r²SCAN+rVV10 predicts that the reaction InI2* + F* → In vacancy + InFI2(g) at a top In atom (originally bonded to 6 F) on InF3(01-12) (1.17 nm² cell) (remark: not checked against measurements; a state may be metastable) has an energy change on desorption of the etch product of 3.65 eV.
scalar-relativistic r²SCAN predicts that an isolated neutral Te–Hf atom pair (most stable electronic state found within the spin-unrestricted approach) has a ⟨S²⟩ at 0.9 Å of 0.00, a ⟨S²⟩ at 1 Å of 0.00, a ⟨S²⟩ at 1.1 Å of 2.01, a ⟨S²⟩ at 1.2 Å of 2.09, a ⟨S²⟩ at 1.3 Å of 2.15 and a ⟨S²⟩ at 1.4 Å of 2.27.
LAK on r²SCAN geometries gives a Zn atom (bonded to 4 O; 3.39 Å from the defect) at interstitial H (charge -1; as H on metal; nearest metals Zn at 1.9 Å, In at 2.0 Å, In at 2.2 Å, Zn at 3.2 Å and Ga at 3.3 Å) in amorphous In-Ga-Zn oxide (In:Ga:Zn = 5:1:6) (remark: such values missed their lab check; a learned potential made the glass; usually not the lowest form at this charge) a C_Q(⁶⁷Zn) of 17.3 MHz.
CCSD(T)//ωB97X-D3(BJ) predicts that the bimolecular gas-phase abstraction step CH3 + ZnCl2 → CH3Cl + ZnCl has a H(products) − H(reactants) at 298 K of 93.0 kJ/mol.
ωB97M-V//ωB97X-D3(BJ) gives the gas-phase dissociative ionization e⁻ + Li(OAc) → Li + OAc⁺ (rearranged) + 2 e⁻ (remark: not checked against measurements) a thermochemical onset at 0 K of 12.88 eV.
r²SCAN+rVV10 predicts that the reaction Mo(cht)(CO)3 → Mo(cht)(CO)2* + CO* (Mo(cht)(CO)3 = tricarbonyl(cycloheptatriene)molybdenum) at a full inhibitor layer of acetylacetone (enol) (bound by Hacac → C5H7O2* + ½ H2; 3.3 per nm²), less one molecule per cell, on Mo (110), bare (in-plane cell area 1.54 nm²) (remark: not checked against measurements; a spectator ligand has slipped on or left its metal) has a reaction energy to the adsorbed products, relative to the separated reactants of -1.22 eV.
optB88-vdW//rev-vdW-DF2 gives I elimination from adsorbed cyclo[C(CH2CH3)(SiI3)CHCHCHCH] to adsorbed cyclo[C(CH2CH3)(SiI2)CHCHCHCH] plus adsorbed I on the Si-terminated CoSi2(111) surface (remark: the same calculation in rev-vdW-DF2 missed its lab check) an Ea from the adsorbed reactant of 0.47 eV and a transition-state level on the energy profile, with the gas-phase reactant as zero of -0.49 eV.
DFT-r2SCAN predicts that a substitutional O impurity at the Si site (O_Si) in OsSi [Pm-3m] (remark: not checked against measurements) has a ΔEf relative to the most stable O site (Os-rich limit set by E_f = 0 for a native defect) of 0.62 eV, a ΔEf relative to the most stable O site (Si-rich limit set by E_f = 0 for a native defect) of 3.80 eV and a formation energy relative to the most stable O site, at the midpoint of the chemical potential range of 2.21 eV.
DD-r²SCAN gives interstitial Mo in wurtzite GaN [P63mc] (net spin 2 μB at charge +2 and 1 μB at charge +1) (remark: such values missed their lab check) a spectral width of the emission at T = 0 K (h⁺ capture, initial q = +1) of 0.30 eV.
r²SCAN+rVV10 gives a free-standing (11-20) film of 6 cation layers cut from α (corundum, R-3c) Ga2O3 (indexed on a 5.0 × 5.0 × 13.4 Å cell, with 2 HF taken up on each face per 39 Å² cell) (remark: the same calculation in HSE06 missed its lab check; sensitive to the arrangement of H; the k-mesh can miss a band edge) an ionization energy (IE) from the bulk VBM to the mean vacuum level of the two faces of 8.16 eV.
r²SCAN with semicore states gives a Zn atom (bonded to 4 O at 1.93 to 2.09 Å) (the lower in coupling of 2 such) in non-crystalline In–Ga–Zn oxide with [In]:[Ga]:[Zn] = 1:1:2 (defect-free quenched configuration #6) (remark: such values missed their lab check; a learned potential made the glass) a C_Q(⁶⁷Zn) of 19.0 MHz.
r²SCAN+rVV10 predicts that Br-adsorbed Pt(111) (θ = 7.5 Br/nm², initially adsorbate-free surface) (0.80 nm² slab cell) (remark: a rebuilt layer, which a real surface needn't reach; from a provisional projection; r2SCAN+rVV10's magnetism here may be an artefact) has an average back-bond ICOHP to Pt before surface modification (bonds that stay intact, surface Pt that receives 1 added Br) of -1.08 eV and an average back-bond ICOHP to Pt after surface modification (unbroken bonds, surface Pt with 1 added Br) of -1.08 eV.
r²SCAN on r²SCAN+rVV10 geometries predicts that an isolated slab with 6 metal-atom layers built from bulk P21/c HfO2 in the (-111) orientation (bare, doped with 1 Al for Hf and 1 F for O per 44 Å² cell, dopants in the outermost cation layer) (remark: the same calculation in r2SCAN+rVV10 missed its lab check) has an E(Al in the given layer) − E(Al at the film center) of -1.077 eV per Al.
PBE0-D3(BJ)//ωB97X-D3(BJ) gives gas-phase GeF3I fragmenting into GeF3 and atomic iodine (remark: not checked against measurements) a 0 K bond dissociation energy of 2.73 eV.
scalar-relativistic MP2 gives an isolated neutral Mn–Ni atom pair (lowest electronic state found, relative to the separated-atom limit) (remark: not checked against measurements; far from CCSD(T), as second order isn't enough) a pair potential V(r) at r = 1.1 Å of 35.62 eV, a pair potential V(r) at r = 1.2 Å of 19.82 eV and a pair potential V(r) at r = 1.3 Å of 11.14 eV.
HSE06 on r²SCAN+rVV10 geometries predicts that a 3-layer stack of H-MoTe2 in AbA BcB AbA stacking (site letters run upward through the stack, cations lowercase and anions uppercase) (remark: not checked against measurements) has a mean on-site electrostatic potential of layer 2 with respect to that of layer 1 (layers labeled from the bottom) of -40.3 mV and a mean on-site electrostatic potential of layer 3 with respect to that of layer 2 (layers labeled from the bottom) of 40.3 mV.
r²SCAN+rVV10 gives a surface Ru atom (bonded to 9 Ru, and to Ru of the adsorbate; level with the adsorbate-free surface's top heavy atom) beside intact adsorbed RuO4 on bare (0001)-oriented ruthenium surface (adsorbate coverage of 0.99 per nm²) (remark: partly dissociated, with a bond stretched by over 18%; at best metastable, as a reacted form is lower) a min. Ru-Ru bond distance of 2.56 angstrom, a longest Ru–Ru bond of 2.82 angstrom and a Ru–Ru bond length to the adsorbate of 2.41 angstrom.
rev-vdW-DF2 predicts that CCO adsorbed on the Rh (111) facet has a smallest bond length between C of the adsorbate and Rh of the surface of 2.02 angstrom, a r(C–C) within the adsorbate of 1.33 angstrom and a C–O bond distance in the adsorbate of 1.16 angstrom.
rev-vdW-DF2 on r²SCAN+rVV10 geometries predicts that the reaction Si-CH3 + H2S → Si-SH + CH4 of one molecule with one Si-CH3 bond in amorphous hydrogenated silicon carbonitride (a-SiCN:H) containing 39 at.% hydrogen (Si36N22C28H54 model) (a single typical 1.86 Å bond between the attacked Si (bound to 2 N, 2 C) and the leaving C (bound to 3 H, 1 Si, angles to the bond 110°, 111°, 112°)) (remark: the same calculation in r2SCAN+rVV10 missed its lab check on reaction energies; the glass is a bond-switching model) has an E(reacted glass) + E(gas-phase by-product) − E(pristine glass) − E(gas-phase reactant) of -0.81 eV.
PBEsol on r²SCAN+rVV10 geometries gives a freestanding (001)-oriented tetragonal ZrO2 (P42/nmc) thin film with a thickness of 6 cation layers (both surfaces with 1 × (2 F in place of one O) per 26 Å² cell each, indexed to a 3.6 Å × 3.6 Å × 5.2 Å cell) (remark: not checked against measurements) a parent-crystal ΔE vs. bulk monoclinic (P21/c) of 78.7 meV per cation.
LAK on r²SCAN geometries predicts that an O atom (neighbours Ga at 1.85 Å (which has 3 O), Ga at 1.90 Å (4 O), In at 2.19 Å (5 O); 3.07 Å from the defect) at an O vacancy (charge +1; the missing O was bonded to 1 In, 1 Ga and 2 Zn; nearest metals Ga at 1.9 Å, Zn at 2.2 Å, Zn at 2.3 Å, In at 2.5 Å and Zn at 3.3 Å) in amorphous InGaZnO4 (remark: not checked against measurements; a learned potential made the glass; it may ionize in a larger cell; this form is never the stable one in HSE06) has a ¹⁷O isotropic hfcc of -68.9 MHz, a ¹⁷O hyperfine principal value (smallest in magnitude) of -60.9 MHz, an intermediate-magnitude ¹⁷O A-tensor principal component of -61.0 MHz and a ¹⁷O hyperfine coupling Azz (largest-magnitude principal value) of -84.9 MHz.
detailed balance with unit sticking on r²SCAN+rVV10//rev-vdW-DF2 predicts that HI adsorbed on Si-terminated PtSi(011) (axes b < a < c) (remark: the same calculation in rev-vdW-DF2 missed its lab check on binding energies; some starts fell apart, so it may be short-lived) has a log10 of the desorption rate constant in s⁻¹ at 200 °C of 11.5, a log10 of the desorption rate constant in s⁻¹ at 300 °C of 11.9 and a log10 of the desorption rate constant in s⁻¹ at 400 °C of 12.2.
rev-vdW-DF2//r²SCAN+rVV10 gives the reaction H2(g) + Cl* → H* + HCl(g) (exchange with a surface group; the two bonds swap partners) at a surface Si atom on Cl-covered Si(001)-2×1, strained by −3.0% in its plane (2.22 nm² cell) (remark: not checked against measurements) an adsorption energy before reaction (negative if bound) of -0.04 eV, an E(separated products) − E(separated reactants) of 0.73 eV, a reaction energy ΔE, separated reactants → adsorbed products (before desorption) of 0.56 eV and an energy required to desorb the gaseous product of 0.16 eV.
transition-state theory on rev-vdW-DF2//r²SCAN+rVV10 gives the reaction HfCp2Me2 → Hf(C5H5)2Me* + Me* (HfCp2Me2 = bis(cyclopentadienyl)dimethylhafnium) on model native oxide of Mo: a-MoO3, 4.1 OH nm⁻² (at a gas pressure of 10 Pa, in a 1.46 nm² simulation cell) (remark: this method missed its lab check on sticking probabilities; an upper limit; from a constrained structure, not a true saddle; one patch of a glass that a learned potential made; with estimated vibrations) a log10 of the net turnover frequency in s⁻¹ at 150 °C, neglecting competing reactions of -5.1, a log10 of the net turnover frequency in s⁻¹ at 250 °C, neglecting competing reactions of -4.5, a log10 of the net turnover frequency in s⁻¹ at 350 °C, neglecting competing reactions of -4.1 and a log10 of the net turnover frequency in s⁻¹ at 450 °C, neglecting competing reactions of -3.9.